Computed values

compound & space group & system & functional & remark & E$_{pzc}$ from RPBE [V] & double-layer capacitance (RPBE) [μF/cm²] \\
\hline
Pd2Au3In3 & P4/mmm & - & RPBE & on (110) & -0.28 & 15.0 \\
PdGeSb & Pbca & face: (0 1 0) & RPBE & on (010) & -0.36 & 15.3 \\
Pt$_{3}$Bi$_{4}$Te$_{2}$ & #143 & - & RPBE & on (10−11) & -0.53 & 16.7 \\
Ru5Rh7 & Amm2 & - & RPBE & on (100) & 0.23 & 16.7 \\